Simulation summary

Calculations on an N atom (in C8H21N2Si; bonded to H, C and Si; donating an H bond to O) of reacted SiH2(NHtBu)2 (split into C8H21N2Si (on O) and H (on Mo)) on Mo(110)-(2×1) with 0.5 ML of O in threefold hollow sites (adsorption density 0.55 nm⁻²) with r²SCAN+rVV10 (remark: other products may be lower) yield a N-H bond distance of 1.02 Å, a N-C bond distance of 1.51 Å, a N-Si bond distance of 1.75 Å, a H···O hydrogen-bond length (as donor) of 2.20 Å and a height above the topmost non-hydrogen atom of the adsorbate-free surface of 1.6 Å.